tetragonal Pt4Rh5 (I4/mmm, no. 139), (001) slab, 7.7 Å thick layer by MS1 (remark: doubtful: it includes the strain energy of another functional's geometry) → E_surf 2.49 J/m2
trigonal Sn2GeS2Se4 (P3m1, no. 156), H_i^0, 36-atom supercell, referenced to the pure elements by r2SCAN+rVV10 (remark: doubtful: it includes the strain energy of another functional's geometry) → defect formation energy -0.09 eV
trigonal PdPt2LaSi2 (P-3m1, no. 164), (10-10) slab, 10.9 Å thick layer by HSE06 hybrid DFT → WF 4.55 eV
tetragonal InMoNb14 (P4/mmm, no. 123), H_i^0, 32-atom supercell, referenced to the pure elements by MACE-MPA-0 (machine-learned potential) → defect formation energy -0.57 eV
tetragonal AuCsC2 (P4/mmm, no. 123) by HSE06 hybrid DFT → computed direct gap E_g,dir 2.892 eV
monoclinic CoK2F2Br2 (C2/m, no. 12), Cl_Br, doped with 12.5% chlorine by PBEsol+DMFT → largest long-lived d-shell local moment in the paramagnetic state 2.941 μB, largest instantaneous d-shell magnetic moment 2.956 μB
cubic Fe3As (Pm-3n, no. 223), Si_As, substitution level 1/8 by PBEsol+DMFT → largest long-lived d-shell local moment in the paramagnetic state 1.586 μB, largest instantaneous d-shell magnetic moment 2.232 μB
tetragonal AlInCu2Se4 (I-42m, no. 121), (100) slab, 14.2 Å thick layer by HSE06 hybrid DFT → CBM depth below vacuum 3.97 eV